RPBE run on pentatungsten trisilicide [I4/mcm, #140], W5Si3 structure, sheared on the (010) plane in the [001] direction, all other stresses zero (remark: not checked against measurements) finished: engineering shear strain at peak shear stress = 22.8 %
PBEsol run on Pd2Al3 [P-3m1, #164], D5₁₃ structure, (11-20)[0001] shear, all other stress components relaxed (remark: not checked against measurements; the indices depend on the axes' setting, which may be turned 180° about c from the usual one) finished: engineering shear strain at peak shear stress = 17.5 %
r2SCAN run on titanium diboride [P6/mmm, #191], AlB2 structure, sheared on the (0001) plane in the [2-1-10] direction, all other stresses zero (remark: not checked against measurements) finished: engineering shear strain at peak shear stress = 28 %
r2SCAN run on cobalt disilicide [Fm-3m, #225], fluorite structure, (110)[1-10] shear, other stress components relaxed (remark: not checked against measurements; in r2SCAN an instability sets in before the peak) finished: engineering shear strain at peak shear stress = 50.5 %
RPBE run on indium monoantimonide [F-43m, #216], fully relaxed (111)[1-10] shear deformation (remark: not checked against measurements) finished: engineering shear strain at peak shear stress = 30 %
PBEsol run on cadmium(II) sulfide [F-43m, #216], fully relaxed (111)[1-10] shear deformation (remark: not checked against measurements) finished: engineering shear strain at peak shear stress = 31.5 %
PBEsol run on equiatomic cobalt-iron [Pm-3m, #221], fully relaxed (112)[-1-11] shear deformation (remark: not checked against measurements) finished: engineering shear strain at peak shear stress = 17.5 %
PBEsol run on cobalt monoaluminide [Pm-3m, #221], fully relaxed (110)[1-11] shear deformation (remark: not checked against measurements) finished: engineering shear strain at peak shear stress = 31.5 %
RPBE run on CdSe [P63mc], wurtzite structure, in shear on (0001) along [1-100], other stresses relaxed (remark: not checked against measurements) finished: engineering shear strain at peak shear stress = 31.5 %
r2SCAN run on iron monoaluminide [Pm-3m, #221], fully relaxed (110)[001] shear deformation (remark: not checked against measurements; a lower, probably false magnetic state was set aside; run without spin, though a magnetic state lies lower at the highest stress; in r2SCAN an instability sets in before the peak) finished: engineering shear strain at peak shear stress = 28 %
r2SCAN run on HfB2 [P6/mmm], AlB2-type structure, in shear on (0001) along [2-1-10], other stresses relaxed (remark: not checked against measurements) finished: engineering shear strain at peak shear stress = 28 %
r2SCAN run on scandium trialuminide [Pm-3m, #221], L1₂ structure, shear on (001) along [110], all other stresses relaxed (remark: not checked against measurements; in r2SCAN an instability sets in before the peak) finished: engineering shear strain at peak shear stress = 28 %
r2SCAN run on niobium trialuminide [I4/mmm, #139], D0₂₂, (110)[1-11] shear, other stress components relaxed (remark: not checked against measurements) finished: engineering shear strain at peak shear stress = 23.3 %
RPBE run on lithium fluoride [Fm-3m, #225], fully relaxed (110)[1-10] shear deformation (remark: not checked against measurements; in r2SCAN an instability sets in before the peak) finished: engineering shear strain at peak shear stress = 21 %
r2SCAN run on osmium [P6_3/mmc, #194], fully relaxed (0001)[1-100] shear deformation (remark: not checked against measurements) finished: engineering shear strain at peak shear stress = 12.2 %
PBEsol run on zinc(II) sulfide [F-43m, #216], fully relaxed (111)[11-2] shear deformation (remark: not checked against measurements; another distortion may set in much earlier) finished: engineering shear strain at peak shear stress = 50.9 %